Computed values

ScLuH4F2 in I4/mmm, tetragonal was studied in HSE06 hybrid DFT, where its theoretical smallest direct gap equals 3.858 eV.